First-principles data

- Ba3N (P63/mcm): LDA magnetic moment 0.00 μB/atom
- CaZn2AsP (P2/m): r²SCAN magnetic moment 0.00 μB/atom
- KAsF6 (F-43m): r²SCAN magnetic moment 0.00 μB/atom
- Mo3Se2S4 (Cmcm): r2SCAN+rVV10 magnetic moment 0.00 μB/atom